Benchmark for Be5Pd (F-43m)

Lattice constant a: calculated: DFT-PBEsol 5.953 Å; DFT-PBE 5.984 Å; DFT-r2SCAN 5.975 Å | lab: 5.98 Å (C15, ordered); 5.982 Å (C15b, ordered)